W6Mo [Fmmm, No. 69]
functional: HSE06
formation energy: 0.00 eV per atom

YMn2PN [Cmcm]
functional: HSE06
remark: doubtful: it includes the strain energy of another functional's geometry
formation energy: -0.75 eV per atom

CoSb2-type iridium dinitride
functional: PBEsol
formation energy: 0.19 eV per atom

La4Fe2AlGaC2 [I4/mmm]
functional: rMS-RPBEl
remark: doubtful
formation energy: -0.22 eV per atom